{"formula": "MgV4O10", "sg": "#38", "case": "Cr(V) center (8-fold site), dopant: Cr, 12.5%", "xc": "HISS", "total spin moment ms of the cell [μ_B]": 5, "largest local spin magnetic moment μ_spin [μ_B]": 1.000}